Calculated properties

Al2PAs (space group P-4m2) | revPBE | calculated smallest direct gap 1.573 eV